DFT results

Task: estimate the r2SCAN+rVV10 result for a single NO molecule on a free-standing h-BN monolayer with a pore formed by removing one six-membered ring and passivating each of the 6 edge atoms with one H (in its physisorption well) (remark: the molecule can also react with the sheet).
Answer: N-O bond length in the molecule 1.158 Å, maximum displacement d_max of any atom in the sheet 0.44 angstrom and magnetic moment from the integrated net spin density 1 μB